According to PET-OMat-S+D3(BJ) (machine-learned potential), Cd substituting for Tl in a sheet of CaTlI3 (1 in 6) has an energy of substitution of 1.3 eV. At the r²SCAN level, a neutral Ge vacancy in Ba9Ge4O [C2/m] (28-atom cell, from the pure elements) shows an E_f of 2.4 eV. According to HSE06, a La6CuSe5(0 1 0) slab [No. 12] (19.1 Å film) has a calculated energy band gap of 0.0 eV. According to r²SCAN, a BaRh2In(10-10) slab [No. 166] (8.0 Å film) has a γ_surf of 1.1 J/m^2. According to HSE06+D3(BJ), Sb substituting for Se (next to 1 In) in YInSe3 [P3m1] (1 in 27) (remark: doubtful) has a calculated maximum bandgap in the neighbourhood of the Fermi energy of 0.604 eV and a calculated HOMO-LUMO gap of 0.604 eV. At the PET-OMat-S (machine-learned potential) level, Si substituting for Ge in Ca3PdAl3Ge2 [P31m] (1 in 6) shows an energy of substitution of 0.3 eV. According to HSE06, a MgPtGa3(1 0 0) slab [No. 107] (3.8 Å film) has a DOS within ~0.2 eV of EF of 0.367 states/eV per atom. At the r²SCAN level, Ag4AlGa3Te8 [No. 8] shows a DOS within ~0.4 eV of EF of 0.093 states/eV per atom and an enthalpy of mixing ΔH_mix from the Pmn21 end members AgAlTe2 and AgGaTe2 of 0.063 meV/atom. At the r²SCAN level, a neutral missing molybdenum atom (v_Mo) (site 1 of 3) in Nb4WMo5 [No. 123] (40-atom cell, from the pure elements) shows an E_f of 3.1 eV. At the r²SCAN level, In3GaPAs3 [No. 156] shows a calculated energy band gap of 0.2 eV. At the LDA level, a K2W2O7(0 1 0) slab [No. 14] (13.7 Å film) shows an ionization energy of 5.9 eV. In the lab, undoped Rh2S3 (orthorhombic, Pbcn) shows a band gap of 0.8 eV (thermal gap). According to HSE06, O substituting for S (site 1 of 2) in Rh2S3 [Pbcn] (1 in 24) has a calculated maximum bandgap in the neighbourhood of the Fermi energy of 1.044 eV and a calculated HOMO-LUMO gap of 1.044 eV. According to mBEEF, an IrRh3(1 1 1) slab [No. 221] (10.9 Å film) (remark: doubtful: it includes the strain energy of another functional's geometry) has a γ_surf of 2.2 J/m^2. At the HSEsol level, a substitutional copper impurity at the palladium site (Cu_Pd) (site 5 of 7) in Pd13Ag3 [No. 38] (1 in 26) shows a DOS within ~0.4 eV of EF of 0.940 states/eV per atom. According to vdW-DF, HfZrSe4I4 [P1] has a me* of 1.61 m_0. According to HISS, a MgSc5Ir4(1 1 0) slab [No. 123] (4.4 Å film) (remark: doubtful: it includes the strain energy of another functional's geometry) has a γ_surf of 1.7 J/m^2.